Calculations on the reaction Nb-O + CH3OH → Nb-OCH3 + H-O of one molecule with one Nb-O bond in amorphous Nb2O5 (at one 3.39 Å bond picked for a low transition state, with the attacked Nb bonded to 5 O, and the leaving O to 2 Nb at angles of 113° and 134° to the bond) with transition-state theory on r2SCAN+rVV10 (remark: not checked against measurements; a learned potential made the glass; other bonds change too; may be several orders of magnitude too high; the search is unsure in glasses with a metal; rough, as the saddle's unstable mode wasn't resolved; the attacked bond doesn't fully break; no tunnelling or back reaction) yield a log10 rate coefficient (s⁻¹, molecule already at the bond, 25 °C) of 9.2.

With rev-vdW-DF2 + harmonic transition-state theory, we obtain for surfaceward diffusion of N at C49-TiSi$_2$(021) (Si termination) (axes a < c < b, the most weakly bound atom of an adsorbed layer of 9.8 N atoms/nm² (8 per cell), with the others left on the surface, from its most stable site up to 2.37 Å deep to that on the surface) (remark: not checked against measurements; the real surface would probably be partly covered by its own adatoms; the layer reconstructs the surface, and other reconstructions may be lower; a whole plane shifted sideways, so it may depend on the slab's size; a lower route may have been missed; the highest saddle may be that of a move along the surface; rough, as the saddle is mainly a motion of other atoms) a log10 of the rate coefficient in 1/s at 200 °C of 7.2, a log10 of the rate coefficient in 1/s at 300 °C of 8.2 and a log10 of the rate coefficient in 1/s at 400 °C of 9.0.